Relaxed structures from a DFT study of the reaction N2H4(g) → NH2* + NH2* (dissociative adsorption; NH2 goes to the Al atom and NH2 to the N atom) at two bonded surface atoms (bare Al and bare N) on clean AlN(10-10)

They can include metastable forms and reference structures, such as a clean host or a free molecule. Learned potentials proposed many of the starting structures, and made any amorphous part.

A slab (Al48H20N50), relaxed in r2SCAN+rVV10 with the first 48 atoms held:
118
Lattice="12.4152 0 0 0 9.9456 0 0 0 22.5" pbc="T T F"
H 0 4.48 6
H 3.104 4.48 6
H 6.208 4.48 6
H 9.311 4.48 6
H 0 9.453 6
H 3.104 9.453 6
H 6.208 9.453 6
H 9.311 9.453 6
H 0 2.213 6.542
H 3.104 2.213 6.542
H 6.208 2.213 6.542
H 9.311 2.213 6.542
H 0 7.186 6.542
H 3.104 7.186 6.542
H 6.208 7.186 6.542
H 9.311 7.186 6.542
Al 0 0 7.501
Al 3.104 0 7.501
Al 6.208 0 7.501
Al 9.311 0 7.501
N 0 1.898 7.501
N 3.104 1.898 7.501
N 6.208 1.898 7.501
N 9.311 1.898 7.501
Al 0 4.973 7.501
Al 3.104 4.973 7.501
Al 6.208 4.973 7.501
Al 9.311 4.973 7.501
N 0 6.871 7.501
N 3.104 6.871 7.501
N 6.208 6.871 7.501
N 9.311 6.871 7.501
Al 1.552 2.486 8.397
Al 4.656 2.486 8.397
Al 7.76 2.486 8.397
Al 10.863 2.486 8.397
N 1.552 4.385 8.397
N 4.656 4.385 8.397
N 7.76 4.385 8.397
N 10.863 4.385 8.397
Al 1.552 7.459 8.397
Al 4.656 7.459 8.397
Al 7.76 7.459 8.397
Al 10.863 7.459 8.397
N 1.552 9.357 8.397
N 4.656 9.357 8.397
N 7.76 9.357 8.397
N 10.863 9.357 8.397
N 1.55 1.875 10.166
N 4.658 1.875 10.166
N 7.75 1.879 10.192
N 10.873 1.879 10.192
Al 1.548 4.934 10.194
Al 4.659 4.934 10.194
Al 7.757 4.932 10.2
Al 10.866 4.932 10.2
N 1.544 6.845 10.172
N 4.663 6.845 10.172
N 7.76 6.849 10.179
N 10.863 6.849 10.179
Al 1.549 9.919 10.185
Al 4.659 9.919 10.185
Al 7.757 9.916 10.203
Al 10.866 9.916 10.203
Al 3.104 2.496 11.037
Al 3.104 7.431 11.024
Al 0 7.453 11.043
Al 6.207 7.453 11.043
Al 9.311 7.455 11.043
Al 0.024 2.479 11.079
Al 6.184 2.479 11.079
Al 9.312 2.481 11.052
N 0.001 4.365 11.094
N 3.104 4.382 11.074
N 6.207 4.365 11.094
N 9.311 4.366 11.092
N 0.009 9.342 11.104
N 3.104 9.312 11.056
N 6.199 9.342 11.104
N 9.311 9.341 11.099
N 3.104 1.851 12.778
N 0.034 1.861 12.931
N 6.174 1.861 12.931
N 9.312 1.857 12.895
Al 3.104 4.917 12.948
N 0.005 6.83 12.879
N 3.104 6.834 12.862
N 6.202 6.831 12.879
N 9.311 6.829 12.879
Al 3.103 9.906 12.855
Al 0.023 4.914 12.965
Al 6.185 4.914 12.965
Al 9.312 4.926 12.961
Al 0.004 9.912 12.971
Al 6.203 9.913 12.971
Al 9.312 9.902 12.975
Al 7.746 2.601 13.524
Al 10.877 2.601 13.524
Al 1.559 7.56 13.512
Al 4.649 7.561 13.512
Al 7.757 7.564 13.517
Al 10.866 7.563 13.517
Al 1.627 2.564 13.668
Al 4.582 2.565 13.669
N 1.565 4.349 13.737
N 4.643 4.35 13.737
N 7.755 4.352 13.733
N 10.868 4.352 13.733
N 7.752 9.313 13.745
N 10.87 9.313 13.746
N 1.581 9.322 13.762
N 4.626 9.323 13.762
H 2.047 0.612 15.117
H 4.16 0.607 15.097
N 2.363 1.595 15.358
N 3.849 1.59 15.355
H 2.046 1.842 16.29
H 4.173 1.82 16.289

A slab (Al48H20N50), relaxed in r2SCAN+rVV10 with the first 48 atoms held:
118
Lattice="12.4152 0 0 0 9.9456 0 0 0 22.5" pbc="T T F"
H 0 4.48 6
H 3.104 4.48 6
H 6.208 4.48 6
H 9.311 4.48 6
H 0 9.453 6
H 3.104 9.453 6
H 6.208 9.453 6
H 9.311 9.453 6
H 0 2.213 6.542
H 3.104 2.213 6.542
H 6.208 2.213 6.542
H 9.311 2.213 6.542
H 0 7.186 6.542
H 3.104 7.186 6.542
H 6.208 7.186 6.542
H 9.311 7.186 6.542
Al 0 0 7.501
Al 3.104 0 7.501
Al 6.208 0 7.501
Al 9.311 0 7.501
N 0 1.898 7.501
N 3.104 1.898 7.501
N 6.208 1.898 7.501
N 9.311 1.898 7.501
Al 0 4.973 7.501
Al 3.104 4.973 7.501
Al 6.208 4.973 7.501
Al 9.311 4.973 7.501
N 0 6.871 7.501
N 3.104 6.871 7.501
N 6.208 6.871 7.501
N 9.311 6.871 7.501
Al 1.552 2.486 8.397
Al 4.656 2.486 8.397
Al 7.76 2.486 8.397
Al 10.863 2.486 8.397
N 1.552 4.385 8.397
N 4.656 4.385 8.397
N 7.76 4.385 8.397
N 10.863 4.385 8.397
Al 1.552 7.459 8.397
Al 4.656 7.459 8.397
Al 7.76 7.459 8.397
Al 10.863 7.459 8.397
N 1.552 9.357 8.397
N 4.656 9.357 8.397
N 7.76 9.357 8.397
N 10.863 9.357 8.397
N 1.559 1.88 10.186
N 4.655 1.87 10.165
N 7.754 1.879 10.183
N 10.862 1.881 10.187
Al 1.548 4.937 10.185
Al 4.656 4.944 10.177
Al 7.764 4.937 10.185
Al 10.863 4.936 10.203
N 1.558 6.849 10.177
N 4.655 6.849 10.175
N 7.754 6.848 10.177
N 10.863 6.846 10.178
Al 1.556 9.916 10.201
Al 4.656 9.915 10.195
Al 7.756 9.916 10.2
Al 10.863 9.913 10.199
Al 0.002 7.453 11.043
Al 6.198 7.477 11.049
Al 9.309 7.454 11.043
Al 3.129 2.447 11.078
Al 6.184 2.447 11.075
Al 0.008 2.483 11.054
Al 9.301 2.482 11.056
N 3.113 4.343 11.062
N 6.198 4.343 11.061
N 0.006 4.37 11.1
N 9.306 4.369 11.099
Al 3.114 7.479 11.051
N 0.001 9.339 11.09
N 9.31 9.34 11.09
N 3.108 9.358 11.097
N 6.204 9.355 11.094
Al 3.02 4.943 12.83
Al 6.292 4.943 12.829
N 3.078 6.815 12.843
N 6.234 6.814 12.84
N 0.011 1.863 12.892
N 3.162 1.886 12.91
N 6.153 1.882 12.898
N 9.295 1.864 12.898
N -0.001 6.826 12.886
N 9.313 6.825 12.885
Al 0.001 4.923 12.977
Al 9.309 4.921 12.977
Al 0.005 9.907 12.959
Al 3.146 9.895 12.993
Al 6.168 9.893 12.987
Al 9.305 9.908 12.961
Al 1.586 2.569 13.542
Al 10.861 2.588 13.531
Al 1.555 7.588 13.499
Al 7.757 7.584 13.499
Al 10.863 7.577 13.52
Al 7.717 2.568 13.558
N 1.571 4.334 13.745
N 7.739 4.335 13.741
N 10.863 4.339 13.744
N 4.654 4.503 13.71
Al 4.658 7.397 13.663
N 4.658 9.191 13.749
N 1.56 9.333 13.727
N 7.751 9.329 13.726
N 10.863 9.326 13.725
Al 4.666 2.526 13.892
N 4.659 5.491 14.844
H 3.84 5.298 15.423
H 5.474 5.283 15.425
N 4.791 2.176 15.649
H 4.792 1.219 15.974
H 4.576 2.788 16.42

A slab (Al48H20N50), relaxed in r2SCAN+rVV10 with the first 48 atoms held:
118
Lattice="12.4152 0 0 0 9.9456 0 0 0 22.5" pbc="T T F"
H 0 4.48 6
H 3.104 4.48 6
H 6.208 4.48 6
H 9.311 4.48 6
H 0 9.453 6
H 3.104 9.453 6
H 6.208 9.453 6
H 9.311 9.453 6
H 0 2.213 6.542
H 3.104 2.213 6.542
H 6.208 2.213 6.542
H 9.311 2.213 6.542
H 0 7.186 6.542
H 3.104 7.186 6.542
H 6.208 7.186 6.542
H 9.311 7.186 6.542
Al 0 0 7.501
Al 3.104 0 7.501
Al 6.208 0 7.501
Al 9.311 0 7.501
N 0 1.898 7.501
N 3.104 1.898 7.501
N 6.208 1.898 7.501
N 9.311 1.898 7.501
Al 0 4.973 7.501
Al 3.104 4.973 7.501
Al 6.208 4.973 7.501
Al 9.311 4.973 7.501
N 0 6.871 7.501
N 3.104 6.871 7.501
N 6.208 6.871 7.501
N 9.311 6.871 7.501
Al 1.552 2.486 8.397
Al 4.656 2.486 8.397
Al 7.76 2.486 8.397
Al 10.863 2.486 8.397
N 1.552 4.385 8.397
N 4.656 4.385 8.397
N 7.76 4.385 8.397
N 10.863 4.385 8.397
Al 1.552 7.459 8.397
Al 4.656 7.459 8.397
Al 7.76 7.459 8.397
Al 10.863 7.459 8.397
N 1.552 9.357 8.397
N 4.656 9.357 8.397
N 7.76 9.357 8.397
N 10.863 9.357 8.397
N 1.55 1.875 10.166
N 4.658 1.875 10.166
N 7.75 1.879 10.192
N 10.873 1.879 10.192
Al 1.548 4.934 10.194
Al 4.659 4.934 10.194
Al 7.757 4.932 10.2
Al 10.866 4.932 10.2
N 1.544 6.845 10.172
N 4.663 6.845 10.172
N 7.76 6.849 10.179
N 10.863 6.849 10.179
Al 1.549 9.919 10.185
Al 4.659 9.919 10.185
Al 7.757 9.916 10.203
Al 10.866 9.916 10.203
Al 3.104 2.496 11.037
Al 3.104 7.431 11.024
Al 0 7.453 11.043
Al 6.208 7.453 11.043
Al 9.311 7.455 11.043
Al 0.024 2.479 11.079
Al 6.184 2.479 11.079
Al 9.311 2.481 11.052
N 0.001 4.365 11.094
N 3.104 4.382 11.074
N 6.207 4.365 11.094
N 9.311 4.366 11.092
N 0.009 9.342 11.104
N 3.104 9.312 11.056
N 6.199 9.342 11.104
N 9.311 9.341 11.099
N 3.104 1.851 12.777
N 0.034 1.861 12.931
N 6.174 1.861 12.931
N 9.311 1.857 12.895
Al 3.104 4.917 12.948
N 0.005 6.83 12.879
N 3.104 6.834 12.862
N 6.202 6.831 12.879
N 9.311 6.829 12.879
Al 3.104 9.906 12.855
Al 0.022 4.914 12.965
Al 6.185 4.914 12.965
Al 9.311 4.926 12.961
Al 0.004 9.912 12.971
Al 6.204 9.913 12.971
Al 9.312 9.902 12.975
Al 7.746 2.601 13.524
Al 10.877 2.601 13.524
Al 1.559 7.56 13.512
Al 4.649 7.561 13.512
Al 7.757 7.564 13.517
Al 10.866 7.563 13.517
Al 1.627 2.564 13.669
Al 4.581 2.564 13.669
N 1.565 4.349 13.737
N 4.643 4.349 13.737
N 7.755 4.352 13.733
N 10.868 4.352 13.733
N 7.752 9.313 13.746
N 10.87 9.313 13.746
N 1.581 9.322 13.762
N 4.626 9.323 13.762
H 2.047 0.609 15.108
H 4.16 0.606 15.099
N 2.362 1.592 15.356
N 3.847 1.59 15.355
H 2.042 1.832 16.289
H 4.17 1.821 16.289

A slab (Al48H20N50), relaxed in r2SCAN+rVV10 with the first 48 atoms held:
118
Lattice="12.4152 0 0 0 9.9456 0 0 0 22.5" pbc="T T F"
H 0 4.48 6
H 3.104 4.48 6
H 6.208 4.48 6
H 9.311 4.48 6
H 0 9.453 6
H 3.104 9.453 6
H 6.208 9.453 6
H 9.311 9.453 6
H 0 2.213 6.542
H 3.104 2.213 6.542
H 6.208 2.213 6.542
H 9.311 2.213 6.542
H 0 7.186 6.542
H 3.104 7.186 6.542
H 6.208 7.186 6.542
H 9.311 7.186 6.542
Al 0 0 7.501
Al 3.104 0 7.501
Al 6.208 0 7.501
Al 9.311 0 7.501
N 0 1.898 7.501
N 3.104 1.898 7.501
N 6.208 1.898 7.501
N 9.311 1.898 7.501
Al 0 4.973 7.501
Al 3.104 4.973 7.501
Al 6.208 4.973 7.501
Al 9.311 4.973 7.501
N 0 6.871 7.501
N 3.104 6.871 7.501
N 6.208 6.871 7.501
N 9.311 6.871 7.501
Al 1.552 2.486 8.397
Al 4.656 2.486 8.397
Al 7.76 2.486 8.397
Al 10.863 2.486 8.397
N 1.552 4.385 8.397
N 4.656 4.385 8.397
N 7.76 4.385 8.397
N 10.863 4.385 8.397
Al 1.552 7.459 8.397
Al 4.656 7.459 8.397
Al 7.76 7.459 8.397
Al 10.863 7.459 8.397
N 1.552 9.357 8.397
N 4.656 9.357 8.397
N 7.76 9.357 8.397
N 10.863 9.357 8.397
N 1.559 1.88 10.185
N 4.655 1.87 10.165
N 7.754 1.879 10.183
N 10.862 1.881 10.187
Al 1.548 4.937 10.185
Al 4.656 4.944 10.177
Al 7.764 4.937 10.185
Al 10.863 4.936 10.203
N 1.558 6.849 10.177
N 4.655 6.849 10.175
N 7.754 6.848 10.176
N 10.863 6.846 10.179
Al 1.556 9.916 10.201
Al 4.656 9.915 10.195
Al 7.756 9.916 10.2
Al 10.863 9.913 10.199
Al 0.002 7.453 11.044
Al 6.198 7.478 11.049
Al 9.309 7.454 11.044
Al 3.129 2.447 11.078
Al 6.184 2.447 11.076
Al 0.008 2.483 11.053
Al 9.301 2.482 11.057
N 3.113 4.343 11.062
N 6.198 4.343 11.061
N 0.006 4.37 11.1
N 9.306 4.37 11.099
Al 3.114 7.479 11.051
N 0.001 9.339 11.09
N 9.31 9.34 11.09
N 3.108 9.358 11.097
N 6.204 9.356 11.094
Al 3.019 4.944 12.83
Al 6.291 4.943 12.829
N 3.077 6.815 12.843
N 6.234 6.814 12.84
N 0.011 1.863 12.892
N 3.162 1.886 12.91
N 6.152 1.882 12.898
N 9.295 1.864 12.897
N -0.001 6.826 12.886
N 9.313 6.825 12.885
Al 0.001 4.923 12.978
Al 9.309 4.921 12.976
Al 0.005 9.908 12.96
Al 3.147 9.895 12.993
Al 6.168 9.892 12.987
Al 9.305 9.908 12.961
Al 1.586 2.569 13.543
Al 10.861 2.588 13.531
Al 1.555 7.588 13.499
Al 7.757 7.585 13.499
Al 10.863 7.577 13.52
Al 7.717 2.568 13.558
N 1.571 4.333 13.745
N 7.739 4.335 13.741
N 10.863 4.339 13.744
N 4.654 4.503 13.71
Al 4.658 7.396 13.663
N 4.658 9.19 13.749
N 1.56 9.333 13.728
N 7.751 9.33 13.727
N 10.863 9.326 13.725
Al 4.666 2.527 13.892
N 4.659 5.492 14.844
H 3.84 5.3 15.422
H 5.474 5.284 15.425
N 4.787 2.176 15.649
H 4.792 1.219 15.975
H 4.571 2.788 16.42
